Task: estimate the r2SCAN+rVV10 result for 5-atom Mn cluster on the Mo(110) surface (lowest-energy 3D or upright configuration).
Answer: minimum Mn-Mn interatomic distance in the cluster 2.57 Å, shortest distance to a surface Mo atom 2.54 Å, Bader charge transfer from the cluster to the support (positive when the cluster loses electrons) 0.60 e, Hirshfeld net spin population N↑ − N↓ of the cluster 12.0 Bohr magnetons and adhesion energy relative to the free cluster frozen in its supported geometry (positive = bound) 11.17 eV

Q: What does GGA-PBEsol give for a 3-atom Mn cluster on bare β-Mo2N(001) (lowest flat-lying form)?
A: The minimum Mn-Mn interatomic distance in the cluster is 2.58 Å, the shortest distance to a surface N atom is 1.89 Å, the Bader charge transfer from the cluster to the support (positive when the cluster loses electrons) is 0.44 e, the Hirshfeld net spin population N↑ − N↓ of the cluster is 3.6 Bohr magnetons and the adhesion energy relative to the free cluster frozen in its supported geometry (positive = bound) is 8.63 eV.